DFT results

Mg3Pd2Ag3 [P-62m] was studied in DFT (PBEsol) (remark: without LO-TO splitting), where its top zone-centre optical mode equals 299 cm-1.

A Sn dopant on an In site (12-fold site) in intermetallic DyCoIn5 [P4/mmm] (1 in 20) was studied in DFT (PBEsol) (remark: doubtful), where its total magnetic moment per cell equals 18.1 μB.

Within PBEsol+SOC, the (101) surface of PrZnSbO [P4/nmm] (3.7 Å film) is found to have a highest spin moment of any atom of 1.941 μB and a largest absolute orbital contribution to an atom's magnetic moment of 1.583 μB.

A (001)-cut slab of intermetallic TiGa2 (about 12 Å thick, with Al for the outermost Ga) was studied in DFT (PBEsol), where its DOS near EF (about ±0.2 eV) equals 0.421 states/eV per atom.

An As dopant on a Nb site in beta-niobium hemicarbide [P-31m] (1 in 18) was studied in DFT (PBEsol), where its DOS near EF (about ±0.4 eV) equals 0.469 states/eV per atom.

A (001)-cut slab of intermetallic Y5Ir2 (about 7 Å thick) was studied in HSE12+SOC, where its WF equals 3.04 eV.

The (10-10) surface of Pd3Ni3Ge2Si [P-62m] (16.1 Å film) was studied in DFT (PBEsol), where its DOS near EF (about ±0.2 eV) equals 0.353 states/eV per atom.

Within TM, Ta substituting for Sn (site 1 of 2) in TiSn2PtSe8 [P3m1] (1 in 6) is found to have a calculated E_gap (HOMO-LUMO) of 0.000 eV.

Within HISS, the (100) surface of Cd2HgS2Se [Cmc21] (12.6 Å film) is found to have a calculated band gap Eg of 2.32 eV.

Within HSE06 hybrid DFT, the (110) surface of Sr2AgGa [P4/mmm] (5.4 Å film) is found to have a calculated band gap Eg of 0.00 eV.

A (001)-cut slab of intermetallic Ti5MoMn6 (about 12 Å thick ({110} on the underlying cubic axes), with Zr for the outermost Ti) was studied in DFT (PBEsol), where its DOS near EF (about ±0.2 eV) equals 0.884 states/eV per atom, its near-EF spin polarization equals -29.51 % and its highest spin moment of any atom equals 1.649 μB.

Within DFT-LDA, palladium platinum nickel silicide (PdPtNi2Si4) [Pm] is found to have an enthalpy of formation of -0.63 eV atom⁻¹.

Within PET-MAD-S 1.6 (machine-learned potential), an I dopant on a Te site in Pb4S2SeTe [P-1] (1 in 4) is found to have a ΔE_sub of -0.13 eV.

Within HSE06 hybrid DFT, a neutral Cs-on-Au antisite defect in cesium gold telluride (CsAuTe) [Pmma] (24-atom cell, from the pure elements) is found to have a formation energy E_f of -0.21 eV.

Within mTASK, intermetallic Au5Sn [C2/m] (remark: doubtful) is found to have a RI at 589 nm of 1.580.

A neutral vacant La site (next to 10 Mg and 3 Pt) in intermetallic Mg4La2PtCu [Amm2] (32-atom cell, from the pure elements) was studied in AM05 (remark: doubtful: it includes the strain energy of another functional's geometry), where its formation energy E_f equals 2.66 eV.

The (100) surface of CdHg2SSe2 [Cmc21] (6.4 Å film) was studied in HISS, where its electron affinity (EA) equals 4.04 eV.

uranium ruthenium silicide (URu2Si2) [C2/m] was studied in DFT-LDA, where its DOS near EF (about ±0.4 eV) equals 1.437 states/eV per atom and its highest spin moment of any atom equals 1.400 μB. Experiment gives URu2Si2 (CeCu2Si2 type, I4/mmm) an ordered moment of 0.03 μB (for U).

A neutral Sb-on-Ga antisite defect (next to 2 As and 2 Sb) in In2Ga2As3Sb [Pmm2] (32-atom cell) was studied in r2SCAN+D3(BJ)-ATM, where its total magnetic moment per cell equals 0.000 μB and its highest spin moment of any atom equals 0.000 μB.

Within HSE06 hybrid DFT, gallium aluminum arsenide (Ga2AlAs3) [Cc] is found to have a unit-cell edge length a of 12.02 Å, a cell length b of 6.942 Å, a length of lattice vector c of 7.720 Å, a calculated density of 4.719 g/cm³, a mean nearest-neighbour distance of 2.457 Å and a β angle of the conventional unit cell of 121.3 deg.

The (110) surface of AuZnGe [F-43m] (6.4 Å film) was studied in r2SCAN+SOC (remark: doubtful: it includes the strain energy of another functional's geometry), where its surface energy per unit area equals 0.87 J/m².

The neutral W self-interstitial in strontium tungsten oxide (SrW4O12) [Im-3m] (34-atom cell) was studied in vdW-DF2 (remark: doubtful: the cell's symmetry or starting geometry may have kept it from a lower structure), where its DOS near EF (about ±0.4 eV) equals 0.334 states/eV per atom.

A neutral Au interstitial in Au4Hf2ZrSn4 [I-42m] (33-atom cell, from the pure elements) was studied in r2SCAN+rVV10, where its formation energy E_f equals 0.52 eV.

Within PET-MAD-S 1.6+D3(BJ) (machine-learned potential), a Br dopant on a S site in CdI2-type silicon(IV) sulfide (1 in 36) is found to have a ΔE_sub of 0.00 eV.

Within HSE06 hybrid DFT, a C dopant on a P site in calcium iridium nickel phosphide (CaIrNiP2) [I-4m2] (1 in 10) is found to have a DOS near EF (about ±0.4 eV) of 0.294 states/eV per atom.

strontium rhodium germanide (SrRhGe3) [I4mm] was studied in r2SCAN meta-GGA, where its average volume per atom equals 20.1 Å3/atom.

A neutral vacant In site in intermetallic NiAgIn4 [P4/mmm] (24-atom cell, from the pure elements) was studied in DFT (PBEsol) (remark: doubtful), where its formation energy E_f equals 1.36 eV.

Within optPBE-vdW, intermetallic V2Co3Pt [Cmmm] is found to have a DOS near EF (about ±0.4 eV) of 1.159 states/eV per atom.

Within PET-MAD-S 1.6 (machine-learned potential), beryllium thallium bromide (BeTlBr3) [C2/m] is found to have a B0 of 12 GPa.

Cr substituting for In (11-fold site) in Ni2In3 [P-3m1] (1 in 18) was studied in MACE-MPA-0 (machine-learned potential), where its ΔE_sub equals 1.29 eV.

Within r2SCAN meta-GGA, intermetallic ZrMnPt2 [I4/mmm] is found to have a unit-cell edge length a of 4.107 Å, a length of lattice vector c of 7.804 Å, a calculated density of 13.53 g/cm³, a mean nearest-neighbour distance of 2.833 Å and a smallest interatomic separation of 2.833 Å.

The (010) surface of Pb3TeO4I2 [Amm2] (11.4 Å film) was studied in DFT (PBEsol), where its IP equals 6.37 eV.